ωB97M-V/SMD//B3LYP-D4 with no outer waters predicts that aqueous [Cu(C3H5O3)(H2O)2] (distorted T-shaped, singlet, ligand bound by 1 carboxyl O, protonated at alcohol O; ligand, in any protonation state: L-lactate) has a Wiberg index of the copper–carboxyl oxygen bond of 0.23, a min. Cu–O(aqua) Wiberg bond order (WBO) of 0.06 and a largest Wiberg index between copper and any aqua ligand of 0.17.